Relaxed structures from a DFT study of Cu on Ga's site in GaSb (F-43m)

They can include metastable forms and reference structures, such as a clean host or a free molecule. Learned potentials proposed many of the starting structures, and made any amorphous part.

A periodic cell (CuGa127Sb128, charge -2), relaxed in HSE06:
256
Lattice="-12.2812 12.2812 12.2812 12.2812 -12.2812 12.2812 12.2812 12.2812 -12.2812" pbc="T T T"
Ga 12.278 12.273 -9.215
Sb 7.676 10.734 -7.677
Sb 13.811 10.738 -7.677
Sb 10.743 13.812 -7.678
Ga 12.263 9.19 -6.158
Ga 6.134 9.206 -6.134
Ga 9.206 12.273 -6.142
Ga 6.143 15.354 -6.143
Sb 4.603 4.603 -4.604
Sb 7.677 7.677 -4.603
Sb 13.808 7.668 -4.613
Sb 4.601 10.749 -4.602
Sb 10.743 10.738 -4.61
Sb 7.674 13.815 -4.605
Sb 4.609 16.889 -4.61
Ga 3.069 3.08 -3.07
Ga 6.134 6.146 -3.074
Ga 12.263 6.123 -3.091
Ga 18.414 6.136 -3.076
Ga 3.061 9.219 -3.062
Ga 9.2 9.211 -3.07
Ga 15.342 9.202 -3.079
Ga 6.133 12.285 -3.065
Ga 12.276 12.274 -3.076
Ga 3.07 15.361 -3.07
Sb 16.89 1.533 -1.53
Sb 1.53 4.608 -1.531
Sb 7.676 4.604 -1.547
Sb 13.811 4.603 -1.543
Sb 4.601 7.679 -1.532
Sb 10.743 7.671 -1.543
Sb 16.882 7.673 -1.538
Sb 13.812 10.742 -1.538
Sb 1.527 10.753 -1.527
Sb 7.673 10.75 -1.531
Sb 4.597 13.818 -1.531
Sb 1.536 16.885 -1.537
Ga 3.075 0.004 -0.006
Ga 15.356 -0.007 0.005
Ga -0.004 3.073 0.003
Ga 6.142 3.074 -0.007
Ga 12.278 3.066 -0.007
Ga 18.424 3.068 0.003
Ga 3.064 6.147 0.005
Ga 9.206 6.138 -0.007
Ga 15.345 6.136 -0.006
Ga -0.018 9.231 0.018
Ga 6.133 9.216 0.005
Ga 12.276 9.205 -0.006
Ga 3.049 12.298 0.018
Ga 9.208 12.284 0.003
Ga -0.034 15.412 0.034
Ga 6.132 15.356 0.002
Ga 3.065 18.428 -0.006
Ga 0.005 21.487 -0.006
Sb 4.609 -1.531 1.533
Sb 10.746 -1.535 1.534
Sb 1.534 1.534 1.535
Sb 7.677 1.537 1.531
Sb 13.816 1.534 1.534
Sb 19.958 1.531 1.538
Sb -1.538 4.609 1.537
Sb 4.605 4.606 1.534
Sb 10.743 4.603 1.531
Sb 16.886 4.607 1.535
Sb 1.53 7.683 1.537
Sb 7.674 7.675 1.534
Sb 13.811 7.671 1.533
Sb 10.747 10.746 1.535
Sb -1.541 10.779 1.54
Sb 4.597 10.75 1.537
Sb 1.502 13.821 1.54
Sb 7.671 13.818 1.537
Sb 4.593 16.885 1.537
Sb 1.536 19.958 1.537
Sb -1.537 23.015 1.537
Sb -1.606 16.816 1.606
Ga -0.034 18.388 3.009
Ga 9.21 -3.07 3.07
Ga 15.35 -3.07 3.08
Ga 6.143 0.003 3.068
Ga 12.277 0.003 3.073
Ga 18.423 -0.008 3.075
Ga -3.071 3.07 3.071
Ga 3.07 3.07 3.071
Ga 9.21 3.07 3.071
Ga 15.351 3.07 3.071
Ga -0.003 6.148 3.075
Ga 6.143 6.137 3.073
Ga 12.277 6.137 3.068
Ga -3.071 9.239 3.071
Ga 3.07 9.21 3.08
Ga 9.21 9.211 3.071
Ga -0.034 12.314 3.132
Ga 6.132 12.283 3.075
Cu -3.07 15.351 3.07
Ga 3.042 15.351 3.07
Ga 6.132 18.419 3.066
Ga -3.071 21.464 3.071
Sb -1.607 13.887 4.535
Sb -4.535 16.815 4.535
Sb 10.747 -4.606 4.606
Sb 16.884 -4.604 4.604
Sb 7.674 -1.535 4.607
Sb 13.811 -1.531 4.608
Sb 4.605 1.534 4.607
Sb 10.743 1.537 4.61
Sb 16.886 1.534 4.606
Sb -4.604 4.609 4.604
Sb 1.534 4.607 4.606
Sb 7.677 4.603 4.61
Sb 13.815 4.606 4.607
Sb -1.537 7.687 4.604
Sb 4.609 7.671 4.608
Sb 10.746 7.675 4.607
Sb 1.536 10.744 4.604
Sb 7.674 10.746 4.606
Sb -4.601 10.779 4.601
Sb 4.593 13.817 4.604
Sb 1.502 16.881 4.601
Sb 7.671 16.884 4.604
Sb -1.541 19.924 4.601
Sb 4.597 19.952 4.604
Ga 15.355 -6.135 6.147
Ga 6.133 -3.076 6.136
Ga 12.276 -3.065 6.147
Ga 3.064 -0.007 6.136
Ga 9.206 0.002 6.148
Ga 15.345 0.004 6.147
Ga -0.004 3.068 6.138
Ga 6.142 3.066 6.148
Ga 12.278 3.074 6.148
Ga -3.067 6.148 6.139
Ga 3.075 6.136 6.147
Ga 9.215 6.138 6.148
Ga 15.356 6.147 6.136
Ga -6.124 9.231 6.123
Ga 0.006 9.215 6.147
Ga 6.145 9.205 6.147
Ga 12.287 9.216 6.136
Ga -3.01 12.314 6.107
Ga 3.065 12.275 6.147
Ga 9.212 12.284 6.138
Ga -0.034 15.29 6.107
Ga 6.132 15.347 6.139
Ga -6.108 15.412 6.107
Ga -3.132 18.388 6.107
Ga 3.049 18.404 6.123
Sb -4.601 13.821 7.643
Sb -1.541 16.881 7.643
Sb 10.747 -7.675 7.676
Sb 7.673 -4.61 7.672
Sb 13.812 -4.602 7.68
Sb 4.601 -1.539 7.673
Sb 10.743 -1.531 7.684
Sb 1.53 1.533 7.672
Sb 7.676 1.536 7.687
Sb 13.811 1.537 7.684
Sb -1.535 4.607 7.676
Sb 4.609 4.603 7.684
Sb 10.744 4.604 7.687
Sb -4.604 7.683 7.672
Sb 1.538 7.672 7.68
Sb 7.677 7.671 7.684
Sb 13.819 7.679 7.673
Sb -1.538 10.744 7.678
Sb 4.608 10.742 7.68
Sb -7.669 10.753 7.668
Sb 10.747 10.75 7.672
Sb 1.536 13.818 7.678
Sb 7.674 13.815 7.676
Sb 4.597 16.884 7.672
Ga 9.21 -9.211 9.211
Ga 12.276 -6.134 9.217
Ga 9.2 -3.071 9.211
Ga 6.134 -0.006 9.215
Ga 12.263 0.017 9.232
Ga -3.071 3.07 9.211
Ga 3.069 3.06 9.211
Ga 9.21 3.07 9.239
Ga -6.137 6.147 9.205
Ga 0.006 6.136 9.217
Ga 6.157 6.123 9.232
Ga 12.287 6.147 9.215
Ga -9.203 9.219 9.203
Ga -3.061 9.21 9.211
Ga 3.078 9.202 9.22
Ga 9.22 9.211 9.211
Ga -6.124 12.298 9.19
Ga 0.005 12.275 9.207
Ga 6.145 12.274 9.217
Ga 3.07 15.341 9.211
Ga -3.071 15.351 9.183
Sb 10.746 -10.748 10.746
Sb 7.674 -7.674 10.746
Sb 7.677 -1.537 10.745
Sb -1.535 1.534 10.746
Sb 4.603 1.537 10.745
Sb -4.608 4.606 10.746
Sb -7.673 7.679 10.743
Sb 10.744 7.677 10.745
Sb -10.743 10.749 10.743
Sb 1.538 10.742 10.749
Sb -4.604 10.75 10.738
Sb -7.672 13.818 10.738
Sb -1.537 13.817 10.735
Sb 10.743 -4.598 10.751
Sb 10.741 1.54 10.779
Sb 1.542 4.603 10.751
Sb 7.68 4.6 10.779
Sb -1.534 7.671 10.751
Sb 4.612 7.668 10.754
Sb 7.677 10.738 10.751
Ga 9.206 -6.133 12.284
Ga 6.134 -3.066 12.275
Ga 3.074 -0.006 12.275
Ga 9.149 0.033 12.315
Ga 6.173 3.009 12.315
Ga 0.007 3.066 12.283
Ga -3.069 6.137 12.284
Ga 3.09 6.123 12.299
Ga 9.271 6.107 12.315
Ga -6.137 9.216 12.275
Ga 0.006 9.205 12.286
Ga 6.157 9.19 12.299
Ga -3.067 12.283 12.274
Ga 9.214 12.273 12.284
Sb 7.676 -4.594 13.818
Sb 4.603 -1.537 13.818
Sb 1.546 1.536 13.818
Sb -1.532 4.603 13.819
Sb 4.637 4.6 13.821
Sb 7.68 7.643 13.821
Sb -4.608 7.675 13.816
Sb 1.542 7.671 13.819
Sb 4.609 10.738 13.819
Sb 7.746 1.606 13.888
Ga 6.142 -6.133 15.347
Ga 3.069 -3.071 15.342
Ga 0.007 0.002 15.347
Ga 6.173 0.033 15.291
Ga -9.211 9.211 15.342
Ga -3.071 3.07 15.352
Ga 3.098 3.07 15.352
Ga 0.007 6.138 15.356
Ga 6.173 6.107 15.413
Sb 4.609 -4.598 16.885
Sb 1.542 -1.531 16.885
Sb -1.532 1.537 16.885
Sb 4.638 1.54 16.882
Sb 1.546 4.604 16.885
Ga 3.09 0.017 18.405
Ga 0.007 3.074 18.42
Ga -3.074 6.137 18.419
Sb 1.542 1.537 19.953
Ga 0.006 0.004 21.487

A periodic cell (CuGa127Sb128, charge -2), relaxed in DD-r2SCAN (6.5% exact exchange):
256
Lattice="-12.2437 12.2437 12.2437 12.2437 -12.2437 12.2437 12.2437 12.2437 -12.2437" pbc="T T T"
Ga 12.241 12.236 -9.187
Sb 7.653 10.702 -7.654
Sb 13.769 10.705 -7.654
Sb 10.71 13.77 -7.654
Ga 6.115 9.178 -6.116
Ga 12.226 9.162 -6.139
Ga 9.178 12.236 -6.124
Ga 6.124 15.307 -6.124
Sb 4.591 4.589 -4.591
Sb 13.766 7.645 -4.599
Sb 7.653 7.652 -4.591
Sb 4.587 10.716 -4.588
Sb 10.71 10.705 -4.596
Sb 7.651 13.773 -4.591
Sb 4.594 16.837 -4.595
Ga 3.061 3.071 -3.061
Ga 6.115 6.128 -3.065
Ga 12.226 6.105 -3.081
Ga 18.358 6.117 -3.066
Ga 3.052 9.191 -3.052
Ga 9.172 9.182 -3.061
Ga 15.295 9.174 -3.069
Ga 6.114 12.248 -3.055
Ga 12.238 12.237 -3.066
Ga 3.059 15.315 -3.06
Sb 16.838 1.528 -1.526
Sb 1.526 4.593 -1.526
Sb 7.653 4.59 -1.542
Sb 13.769 4.589 -1.538
Sb 10.71 7.648 -1.538
Sb 16.831 7.649 -1.534
Sb 4.587 7.656 -1.527
Sb 1.522 10.72 -1.523
Sb 7.649 10.717 -1.526
Sb 13.77 10.71 -1.534
Sb 4.583 13.776 -1.526
Sb 1.53 16.833 -1.53
Ga 3.066 0.004 -0.006
Ga 15.309 -0.007 0.005
Ga -0.004 3.063 0.003
Ga 6.123 3.065 -0.007
Ga 12.241 3.056 -0.007
Ga 18.368 3.058 0.003
Ga 3.055 6.128 0.005
Ga 9.178 6.12 -0.007
Ga 15.298 6.117 -0.006
Ga -0.018 9.203 0.017
Ga 6.115 9.188 0.005
Ga 12.238 9.177 -0.006
Ga 9.18 12.246 0.003
Ga 3.04 12.261 0.017
Ga 6.114 15.309 0.002
Ga -0.036 15.364 0.035
Ga 3.055 18.371 -0.006
Ga 0.005 21.422 -0.006
Sb 4.594 -1.527 1.528
Sb 10.713 -1.531 1.529
Sb 1.53 1.529 1.53
Sb 7.654 1.532 1.527
Sb 13.773 1.529 1.529
Sb 19.897 1.526 1.533
Sb -1.533 4.595 1.533
Sb 4.591 4.592 1.529
Sb 10.71 4.589 1.527
Sb 16.834 4.593 1.53
Sb 13.769 7.648 1.528
Sb 1.525 7.66 1.533
Sb 7.651 7.652 1.529
Sb -1.536 10.746 1.536
Sb 4.583 10.718 1.533
Sb 10.714 10.713 1.53
Sb 1.497 13.779 1.536
Sb 7.647 13.776 1.533
Sb 4.579 16.834 1.532
Sb 1.53 19.896 1.533
Sb -1.533 22.945 1.532
Sb -1.607 16.759 1.607
Ga -0.036 18.33 3.002
Ga 9.182 -3.061 3.061
Ga 15.304 -3.062 3.071
Ga 6.124 0.003 3.059
Ga 12.24 0.003 3.064
Ga 18.367 -0.008 3.065
Ga -3.062 3.061 3.061
Ga 3.06 3.061 3.061
Ga 9.182 3.061 3.061
Ga 15.304 3.061 3.061
Ga -0.003 6.129 3.065
Ga 6.124 6.119 3.064
Ga 12.24 6.119 3.059
Ga -3.062 9.21 3.061
Ga 3.06 9.183 3.071
Ga 9.182 9.183 3.061
Ga 6.114 12.246 3.065
Ga -0.036 12.278 3.12
Cu -3.062 15.304 3.061
Ga 3.032 15.304 3.061
Ga 6.114 18.363 3.057
Ga -3.062 21.399 3.061
Sb -1.607 13.85 4.516
Sb -4.516 16.759 4.515
Sb 10.714 -4.592 4.592
Sb 16.834 -4.592 4.59
Sb 7.651 -1.53 4.593
Sb 13.769 -1.527 4.594
Sb 4.591 1.53 4.593
Sb 10.71 1.532 4.596
Sb 16.834 1.529 4.592
Sb -4.59 4.595 4.59
Sb 1.53 4.593 4.592
Sb 7.654 4.589 4.596
Sb 13.773 4.592 4.593
Sb 4.594 7.648 4.594
Sb -1.533 7.664 4.59
Sb 10.713 7.652 4.593
Sb -4.587 10.746 4.587
Sb 1.53 10.713 4.59
Sb 7.65 10.713 4.592
Sb 4.579 13.775 4.59
Sb 1.497 16.83 4.587
Sb 7.647 16.833 4.59
Sb -1.536 19.863 4.587
Sb 4.583 19.891 4.589
Ga 15.308 -6.116 6.128
Ga 6.115 -3.067 6.117
Ga 12.238 -3.056 6.129
Ga 3.055 -0.007 6.117
Ga 9.178 0.002 6.129
Ga 15.298 0.004 6.129
Ga -0.004 3.058 6.119
Ga 6.123 3.056 6.129
Ga 12.241 3.065 6.129
Ga -3.057 6.129 6.12
Ga 3.066 6.117 6.129
Ga 9.186 6.12 6.129
Ga 15.309 6.128 6.117
Ga -6.106 9.203 6.105
Ga 0.005 9.187 6.128
Ga 6.126 9.177 6.129
Ga 12.249 9.188 6.117
Ga 3.056 12.238 6.128
Ga 9.184 12.246 6.119
Ga -3.002 12.278 6.087
Ga -0.036 15.245 6.087
Ga 6.114 15.3 6.12
Ga -6.088 15.364 6.087
Ga -3.121 18.33 6.087
Ga 3.04 18.348 6.105
Sb 7.649 -4.595 7.649
Sb 4.587 -1.534 7.65
Sb 1.526 1.528 7.649
Sb -4.59 7.66 7.648
Sb 13.777 7.656 7.65
Sb -7.646 10.72 7.645
Sb 10.715 10.717 7.649
Sb -4.587 13.779 7.62
Sb -1.536 16.83 7.62
Sb 4.583 16.833 7.648
Sb 10.714 -7.652 7.652
Sb 13.77 -4.588 7.656
Sb 10.71 -1.526 7.66
Sb 7.653 1.532 7.664
Sb 13.769 1.532 7.66
Sb -1.53 4.593 7.652
Sb 4.595 4.589 7.66
Sb 10.711 4.59 7.664
Sb 1.533 7.649 7.656
Sb 7.654 7.648 7.66
Sb -1.533 10.713 7.652
Sb 4.594 10.71 7.656
Sb 1.53 13.776 7.652
Sb 7.65 13.773 7.652
Ga 9.182 -9.183 9.183
Ga 12.238 -6.115 9.188
Ga 9.172 -3.06 9.184
Ga 6.115 -0.006 9.188
Ga 12.226 0.017 9.203
Ga -3.062 3.061 9.183
Ga 3.061 3.051 9.184
Ga 9.182 3.061 9.211
Ga -6.118 6.128 9.177
Ga 0.006 6.117 9.188
Ga 6.138 6.105 9.203
Ga 12.249 6.128 9.188
Ga -9.175 9.191 9.175
Ga -3.052 9.183 9.182
Ga 3.068 9.174 9.191
Ga 9.192 9.182 9.184
Ga 0.005 12.238 9.178
Ga 6.126 12.237 9.188
Ga -6.106 12.261 9.163
Ga -3.062 15.304 9.155
Ga 3.06 15.294 9.182
Sb 10.713 -10.715 10.713
Sb 7.651 -7.651 10.713
Sb 10.71 -4.584 10.718
Sb 7.653 -1.531 10.713
Sb -1.53 1.529 10.713
Sb 4.591 1.532 10.713
Sb 10.708 1.535 10.746
Sb -4.594 4.592 10.714
Sb 1.538 4.589 10.718
Sb 7.656 4.586 10.746
Sb -1.529 7.648 10.717
Sb 4.598 7.645 10.721
Sb -7.65 7.656 10.71
Sb 10.711 7.652 10.713
Sb -10.711 10.716 10.71
Sb -4.59 10.718 10.705
Sb 1.533 10.71 10.716
Sb 7.654 10.705 10.718
Sb -7.649 13.776 10.705
Sb -1.533 13.775 10.702
Ga 9.178 -6.115 12.246
Ga 6.115 -3.056 12.238
Ga 3.065 -0.006 12.238
Ga 0.007 3.056 12.246
Ga -3.059 6.119 12.247
Ga -6.118 9.188 12.237
Ga 0.006 9.177 12.248
Ga -3.057 12.246 12.236
Ga 9.186 12.236 12.246
Ga 9.123 0.035 12.279
Ga 6.156 3.001 12.279
Ga 3.081 6.105 12.261
Ga 9.241 6.087 12.279
Ga 6.138 9.162 12.261
Sb 7.653 -4.58 13.776
Sb 4.591 -1.531 13.776
Sb 1.541 1.532 13.776
Sb -1.527 4.589 13.776
Sb 4.623 4.586 13.779
Sb 1.538 7.648 13.776
Sb 7.656 7.619 13.779
Sb -4.594 7.652 13.774
Sb 4.595 10.705 13.776
Sb 7.728 1.606 13.85
Ga 6.156 0.035 15.245
Ga 6.123 -6.115 15.3
Ga 3.061 -3.06 15.295
Ga 0.007 0.002 15.3
Ga -3.062 3.061 15.305
Ga 3.088 3.061 15.305
Ga 0.007 6.12 15.309
Ga -9.184 9.182 15.295
Ga 6.156 6.087 15.364
Sb 4.595 -4.584 16.833
Sb 1.538 -1.526 16.833
Sb -1.527 1.532 16.833
Sb 4.623 1.535 16.83
Sb 1.541 4.59 16.834
Ga 3.081 0.017 18.349
Ga 0.007 3.065 18.364
Ga -3.064 6.119 18.363
Sb 1.538 1.532 19.892
Ga 0.006 0.004 21.421

A periodic cell (CuGa127Sb128, charge -1, net moment 1 μB), relaxed in r2SCAN:
256
Lattice="-12.2643 12.2643 12.2643 12.2643 -12.2643 12.2643 12.2643 12.2643 -12.2643" pbc="T T T"
Ga 12.263 12.259 -9.201
Sb 7.666 10.722 -7.666
Sb 13.794 10.725 -7.667
Sb 10.73 13.793 -7.666
Ga 6.127 9.196 -6.126
Ga 12.251 9.183 -6.145
Ga 9.195 12.259 -6.133
Ga 6.135 15.331 -6.134
Sb 4.593 4.599 -4.593
Sb 7.664 7.671 -4.593
Sb 13.792 7.661 -4.604
Sb 4.595 10.734 -4.596
Sb 10.729 10.725 -4.602
Sb 7.665 13.796 -4.599
Sb 4.604 16.865 -4.604
Ga 3.063 3.073 -3.063
Ga 6.126 6.138 -3.068
Ga 12.253 6.124 -3.078
Ga 18.392 6.129 -3.069
Ga 3.06 9.204 -3.06
Ga 9.191 9.201 -3.063
Ga 15.324 9.192 -3.072
Ga 6.128 12.267 -3.062
Ga 12.26 12.259 -3.07
Ga 3.068 15.337 -3.069
Sb 4.6 1.535 -1.537
Sb 1.528 4.6 -1.527
Sb 7.665 4.599 -1.541
Sb 13.793 4.598 -1.537
Sb 4.595 7.668 -1.529
Sb 10.729 7.663 -1.537
Sb 16.86 7.661 -1.536
Sb 1.527 10.736 -1.528
Sb 7.663 10.736 -1.528
Sb 13.794 10.728 -1.536
Sb 4.595 13.799 -1.531
Sb 1.538 16.864 -1.539
Ga 3.069 0.003 -0.003
Ga 15.333 -0.004 0.002
Ga 21.466 -0.004 0.003
Ga -0.003 3.067 0.004
Ga 6.134 3.069 -0.005
Ga 12.263 3.063 -0.004
Ga 18.396 3.066 0
Ga 3.062 6.136 0.003
Ga 9.195 6.13 -0.005
Ga 15.327 6.129 -0.003
Ga 6.128 9.201 0.003
Ga 12.261 9.194 -0.003
Ga 3.054 12.275 0.008
Ga 9.196 12.266 0.004
Ga 6.126 15.333 0.002
Ga 3.063 18.402 -0.006
Ga 0.005 21.461 -0.004
Sb 4.604 -1.529 1.532
Sb 10.732 -1.534 1.534
Sb 1.532 1.531 1.533
Sb 7.667 1.535 1.531
Sb 13.798 1.531 1.534
Sb 19.929 1.53 1.533
Sb -1.535 4.601 1.536
Sb 4.599 4.599 1.533
Sb 10.729 4.597 1.531
Sb 16.863 4.6 1.534
Sb 1.528 7.67 1.535
Sb 7.665 7.665 1.533
Sb 13.792 7.66 1.532
Sb 4.594 10.735 1.534
Sb 10.732 10.731 1.533
Sb 1.512 13.805 1.527
Sb 7.663 13.799 1.535
Sb 4.591 16.863 1.533
Sb 1.539 19.935 1.533
Sb -1.535 22.987 1.535
Sb -1.581 16.778 1.619
Ga -0.025 18.377 3.01
Ga 9.198 -3.067 3.067
Ga 15.335 -3.072 3.073
Ga 6.135 0.002 3.065
Ga 12.264 0 3.069
Ga 18.398 -0.004 3.07
Ga -3.066 3.066 3.067
Ga 3.067 3.065 3.066
Ga 9.198 3.066 3.066
Ga 15.331 3.066 3.068
Ga -0.002 6.137 3.07
Ga 6.131 6.132 3.066
Ga 12.262 6.129 3.065
Ga 3.058 9.206 3.068
Ga 9.199 9.197 3.066
Ga 15.327 9.195 3.06
Ga -0.043 12.306 3.086
Ga 6.127 12.265 3.07
Ga 3.044 15.332 3.064
Ga 6.126 18.394 3.063
Ga -3.063 21.443 3.07
Sb -1.61 13.874 4.523
Sb 10.732 -4.6 4.601
Sb 7.665 -1.533 4.601
Sb 13.798 -1.534 4.602
Sb 4.599 1.531 4.601
Sb 10.73 1.533 4.603
Sb 16.863 1.531 4.601
Sb -4.597 4.601 4.598
Sb 1.533 4.598 4.601
Sb 7.665 4.599 4.602
Sb 13.797 4.599 4.601
Sb -1.537 7.672 4.596
Sb 4.597 7.667 4.601
Sb 10.732 7.665 4.601
Sb 1.52 10.744 4.593
Sb 7.665 10.73 4.601
Sb 4.592 13.8 4.596
Sb -4.515 16.778 4.552
Sb 1.512 16.869 4.591
Sb 7.663 16.861 4.598
Sb -1.536 19.901 4.597
Sb 4.595 19.928 4.597
Ga 15.331 -6.128 6.139
Ga 6.129 -3.07 6.129
Ga 12.26 -3.063 6.138
Ga 3.062 -0.006 6.129
Ga 9.195 0.001 6.137
Ga 15.326 0.003 6.138
Ga 0 3.063 6.133
Ga 6.134 3.062 6.136
Ga 12.263 3.069 6.138
Ga -3.063 6.136 6.131
Ga 3.068 6.131 6.136
Ga 9.201 6.13 6.137
Ga 15.334 6.135 6.13
Ga -0.004 9.208 6.129
Ga 6.133 9.196 6.136
Ga 12.269 9.202 6.129
Ga -3.047 12.307 6.09
Ga 3.056 12.268 6.129
Ga 9.2 12.264 6.133
Ga -0.042 15.311 6.09
Ga 6.127 15.327 6.131
Ga -3.123 18.377 6.108
Ga 3.054 18.388 6.121
Sb -4.605 13.806 7.645
Sb -1.542 16.869 7.645
Sb 10.732 -7.666 7.666
Sb 7.663 -4.604 7.661
Sb 13.793 -4.596 7.669
Sb 4.596 -1.537 7.662
Sb 10.729 -1.53 7.671
Sb 1.534 1.53 7.666
Sb 7.666 1.534 7.674
Sb 13.793 1.534 7.671
Sb -1.532 4.598 7.666
Sb 4.604 4.597 7.673
Sb 10.73 4.598 7.674
Sb -4.598 7.67 7.661
Sb 1.533 7.666 7.666
Sb 7.667 7.66 7.674
Sb 13.8 7.668 7.662
Sb -7.661 10.736 7.66
Sb -1.54 10.744 7.653
Sb 4.597 10.731 7.666
Sb 10.734 10.73 7.667
Sb 1.52 13.804 7.653
Sb 7.665 13.796 7.667
Sb 4.594 16.862 7.662
Ga 9.199 -9.198 9.2
Ga 12.261 -6.129 9.203
Ga 9.191 -3.069 9.196
Ga 6.127 -0.006 9.2
Ga 12.25 0.013 9.213
Ga -3.067 3.065 9.199
Ga 3.071 3.059 9.204
Ga 9.201 3.062 9.218
Ga -6.13 6.136 9.195
Ga 0.003 6.131 9.201
Ga 6.146 6.118 9.216
Ga 12.27 6.136 9.2
Ga -9.193 9.204 9.193
Ga -3.065 9.206 9.19
Ga 3.068 9.195 9.202
Ga 9.204 9.193 9.204
Ga -6.124 12.275 9.187
Ga -0.004 12.268 9.189
Ga 6.133 12.261 9.201
Ga -3.068 15.332 9.177
Ga 3.058 15.329 9.191
Sb 10.732 -10.733 10.732
Sb 7.665 -7.665 10.732
Sb 10.729 -4.595 10.733
Sb 7.664 -1.539 10.726
Sb -1.532 1.531 10.732
Sb 4.607 1.531 10.74
Sb -4.6 4.599 10.731
Sb 1.54 4.597 10.737
Sb -7.662 7.668 10.728
Sb -1.532 7.667 10.729
Sb 4.606 7.657 10.739
Sb 10.733 7.656 10.74
Sb -10.729 10.734 10.729
Sb -4.598 10.735 10.727
Sb 1.533 10.731 10.73
Sb 7.667 10.723 10.737
Sb -1.537 13.8 10.725
Sb 4.597 13.796 10.73
Sb 10.729 1.535 10.76
Sb 7.676 4.588 10.764
Ga 9.195 -6.127 12.267
Ga 6.126 -3.064 12.259
Ga 12.253 -3.054 12.273
Ga 3.067 -0.006 12.26
Ga 9.142 0.025 12.284
Ga 6.171 3.015 12.304
Ga 0.004 3.062 12.267
Ga 12.239 3.122 12.283
Ga -3.067 6.132 12.264
Ga 3.083 6.118 12.279
Ga 9.248 6.092 12.304
Ga -6.13 9.201 12.261
Ga 0.003 9.195 12.266
Ga 6.146 9.18 12.279
Ga -3.063 12.265 12.26
Sb 7.665 -4.591 13.798
Sb 4.593 -1.539 13.797
Sb 10.723 -1.512 13.792
Sb 1.541 1.534 13.799
Sb -1.531 4.599 13.797
Sb 4.631 4.588 13.809
Sb 7.676 7.632 13.809
Sb -4.6 7.665 13.797
Sb 1.54 7.66 13.8
Sb 4.604 10.723 13.8
Sb 7.75 1.581 13.883
Ga 6.134 -6.127 15.328
Ga 9.196 -3.044 15.329
Ga 0.005 0.001 15.328
Ga 6.15 0.025 15.275
Ga -3.067 3.066 15.331
Ga 3.085 3.062 15.334
Cu 9.181 3.082 15.314
Ga 0.003 6.13 15.334
Ga -9.196 9.201 15.324
Ga 6.171 6.092 15.382
Sb 4.6 -4.595 16.862
Sb 1.538 -1.53 16.863
Sb 7.659 -1.512 16.856
Sb -1.53 1.533 16.863
Sb 4.627 1.535 16.862
Sb 1.541 4.598 16.863
Sb 4.607 7.656 16.866
Ga 6.14 -3.054 18.386
Ga 3.08 0.013 18.384
Ga 0.004 3.069 18.396
Ga 6.15 3.122 18.372
Ga -3.068 6.128 18.395
Sb 1.538 1.534 19.927
Ga 0.004 0.003 21.459
